| compound | space group | system | functional | remark | result | lab value |
|---|---|---|---|---|---|---|
| BaAuIn2Ge | I4mm | (100) surface, 9.3 Å film | LDA | - | surface energy 0.81 J/m² | - |
| NbSiSe | P4/nmm, no. 129 | neutral selenium monovacancy (V_Se), 48 atoms per supercell | r2SCAN+D3(BJ) | - | mean outward shift of the defect site's first shell of neighbours 0.035 Å; largest shift of a host atom 0.084 Å | - |
| potassium titanium niobium oxide K₂TiNbO₆ | P4mm, no. 99 | bismuth on the titanium site (Bi_Ti), 1 out of 4 | HSE06 | - | net spin moment of the cell 3 μB; largest spin moment on one atom 0.444 μB | - |
| indium aluminum nitride In₄AlN₅ | Cm, no. 8 | (010) surface plane, 3.4 Å thick layer | PBEsol | doubtful: the cells may differ in a second way, such as a distortion that only some of them made, so their differences needn't come from the stated change | ionization potential 5.17 eV | - |
| MoRu5 | P-6m2 | Ni substituting for Ru (site 4 of 6), 10% Ni | BLYP | - | density of states within about 0.4 eV of the Fermi level 0.984 states/eV per atom | - |
| In₅As₄Sb | Cm, no. 8 | neutral indium monovacancy (V_In) (next to 4 As), 30-site supercell, all Δμ = 0 relative to the elemental phases | r2SCAN+D3(BJ)-ATM | doubtful | defect formation energy 3.75 eV | - |
| La3NiAl5 | P-62m | - | HSE06 | - | elastic constant C33 107.1 GPa; elastic constant C44 68.45 GPa; Poisson's ratio (Hill average) 0.239 | - |
| Pt₃Se₄Te₂ | - | indium on the platinum site (In_Pt) (next to 3 Se and 3 Te) in a sheet, 1 out of 9 | r2SCAN | - | lattice constant a 3.749 Å; lattice constant b 19.89 Å; height between the outermost atoms 3.065 Å; mean distance from the doped site to its 6 nearest neighbours 2.854 Å; change in area per atom -0.585 % | - |
| Sc₂Bi₂Sb₂Te₉ | Cm, no. 8 | - | r2SCAN+D3(BJ) | - | calculated band gap 0.74 eV | - |
| actinium aluminum sulfide AcAlS₃ | C2/m, no. 12 | chlorine on the sulfur site (Cl_S) (next to 2 Al), 1 out of 18 | r2SCAN | - | calculated widest gap near the Fermi level 2.301 eV; calculated gap between filled and empty levels 0.000 eV | - |
| Zr₂NiAl₈ intermetallic | P4/mmm, no. 123 | neutral aluminum monovacancy (V_Al) (site 2 of 3), 33 atoms per supercell | HSE12s | - | density of states within about 0.4 eV of the Fermi level 0.285 states/eV per atom | - |
| Ba₂Ru₂AsPF₂ | Imma, no. 74 | - | optB88-vdW | doubtful: it includes the strain energy of another functional's geometry | energy of mixing from BaRuPF and BaRuAsF in the P4/nmm structure -0.514 meV/atom | - |
| In₂TeSe | P3̄m1, no. 164 | - | rMS-RPBEl | - | hole mass (harmonic mean over directions) 0.157 m_e | - |
| FePSe | P2₁/c, no. 14 | - | PBEsol | - | energy of formation -0.51 eV per atom | - |
| tantalum iridium silicide TaIrSi | Pnma, no. 62 | silver on the tantalum site (Ag_Ta), 25% Ag-doped | r2SCAN | - | lattice constant a 6.378 Å; lattice constant b 3.854 Å; lattice constant c 7.249 Å; mean distance from the doped site to its 15 nearest neighbours 2.968 Å; change in volume per atom 1.220 % | - |
| Mg6Pt2Ag | P-3m1 | (10-11) surface, 10.8 Å film | r2SCAN | - | surface energy 0.90 J/m² | - |
| In₃Ga₅P₄As₄ | Cm, no. 8 | - | LAK | doubtful: it includes the strain energy of another functional's geometry | energy of mixing from In2PAs and Ga2PAs in the Pmc21 structure 31.01 meV/atom | - |
| B2 VRu | Pm-3m | Mg substituting for V, 1 in 16 | PBEsol | - | substitution energy -0.52 eV | - |
| magnesium telluride MgTe | R3m, no. 160 | chlorine on the tellurium site (Cl_Te) (site 3 of 3), 1 out of 12 | RS-DDH | - | calculated widest gap near the Fermi level 2.367 eV; calculated gap between filled and empty levels 0.000 eV | undoped MgTe (zincblende, F-43m): band gap 3.4 eV (direct, low temperature) |
| platinum nickel silicide Pt₆Ni₅Si | C2/m, no. 12 | silver on the nickel site (Ag_Ni) (site 3 of 3), 1 out of 15 | SCAN+rVV10 | doubtful: it includes the strain energy of another functional's geometry | substitution energy 1.26 eV | - |
| cadmium mercury telluride CdHg₃Te₄ | R3m, no. 160 | neutral mercury monovacancy (V_Hg) (site 1 of 3), 32-site supercell, all Δμ = 0 relative to the elemental phases | r2SCAN | doubtful | defect formation energy 1.65 eV | - |
| rubidium gold selenide RbAuSe | Cmcm, no. 63 | lead on the gold site (Pb_Au), 1 out of 8 | LDA | - | net spin moment of the cell 1 μB; largest spin moment on one atom 0.494 μB | - |
| Y₂IrNi intermetallic | Amm2, no. 38 | (010) surface plane, 5.8 Å thick layer | HSE06 | doubtful: it includes the strain energy of another functional's geometry | surface energy 1.55 J/m² | - |
| hafnium vanadium tin sulfide HfVSnS₆ | Cm, no. 8 | - | PBEsol | doubtful: it includes the strain energy of another functional's geometry | energy of formation -0.93 eV per atom | - |
| ScZnIn intermetallic | P6̄2m, no. 189 | - | PBEsol | - | bulk modulus 80 GPa | - |
| vanadium thallium fluoride VTlF₂ | R3̄m, no. 166 | - | HSEsol | - | largest spin moment on one atom 2.447 μB | - |
| Si₇C₃ | Cm, no. 8 | bismuth on the silicon site (Bi_Si) (site 4 of 7), 1 out of 21 | r2SCAN | - | density of states within about 0.4 eV of the Fermi level 0.118 states/eV per atom | - |
| Fe₅Co₂Ni intermetallic | R3m, no. 160 | aluminum on the iron site (Al_Fe) (site 2 of 5), 1 out of 20 | r2SCAN | - | lattice constant a 4.016 Å; lattice constant c 19.73 Å; mean distance from the doped site to its 8 nearest neighbours 2.493 Å; change in volume per atom 0.227 % | - |
| Co5Pd | P-3m1 | - | PBEsol | - | density of states within about 0.4 eV of the Fermi level 0.980 states/eV per atom; spin polarisation near the Fermi level -49.74 %; shear modulus (Hill average) 101.1 GPa; Young's modulus (Hill average) 265.3 GPa; elastic constant C11 397.7 GPa; elastic constant C12 183.1 GPa | - |
| thallium manganese tin chloride Tl₂MnSnCl₆ | R3̄, no. 148 | - | BEEF-vdW | not the ground state | calculated band gap 1.51 eV | - |
| uranium tungsten carbide UWC₂ | Pnma, no. 62 | (001) surface plane, 11.0 Å thick layer | HSE06 | - | work function 5.01 eV | - |
| strontium tantalum nickel arsenide SrTaNiAs₂ | F222, no. 22 | - | r2SCAN+rVV10 | - | density of states within about 0.4 eV of the Fermi level 0.649 states/eV per atom | - |